DFT results

With PBEsol ΔSCF on r2SCAN+rVV10 geometries, we obtain for a Ru atom (bonded to 10 C) of intact adsorbed Ru(EtCp)2 on amorphous HfO2 with 6.7 F atoms/nm² (coverage 0.84 × 10¹⁴ cm⁻²) (remark: not checked against measurements; one small patch, and a learned potential made the glass; the surface is metastable, as it has a lower form; less sure for a transition metal in a compound) a core-level Ru 3d5/2 binding-energy shift (relative to Ru bonded to 10 C in gaseous Ru(EtCp)2) of 0.14 eV.